Computed values

When zinc thiogallate (space group Fd-3m) is calculated with PBEsol+D3, the calculated bandgap energy is 1.3 eV.